DFT-r2SCAN gives KSb(PO4)2 (space group R-3) an average vibrational frequency of the potassium atoms of 88 cm⁻¹, an average vibrational frequency of the antimony atoms of 242 cm⁻¹, an average vibrational frequency of the phosphorus atoms of 642 cm⁻¹ and an average vibrational frequency of the oxygen atoms of 516 cm⁻¹.

DFT-r2SCAN predicts that Tl2BeF4 (space group Pnma) has a root mean square displacement (RMSD) of Tl along the crystallographic a axis at 298 K of 0.175 Å, an rms displacement of Tl along the b axis at 298 K of 0.178 Å, a square root of the c-axis mean-square displacement (MSD) of Tl at 298 K of 0.185 Å, a root mean square displacement (RMSD) of Be along the crystallographic a axis at 298 K of 0.145 Å, an rms displacement of Be along the b axis at 298 K of 0.140 Å and a square root of the c-axis mean-square displacement (MSD) of Be at 298 K of 0.150 Å.